DFT results

Within r2SCAN, lithium titanosilicate (Li2TiSiO5) (space group Pmn21) is found to have a mass density of 3.11 g/cm3 and an energy of cohesion of 5.92 eV/atom.
NaBa2RuH5 (space group I4mm) was studied in r2SCAN, where its mass density equals 4.93 g/cm3, its formation energy with respect to competing phases equals 95 meV/atom and its energy of cohesion equals 3.03 eV/atom.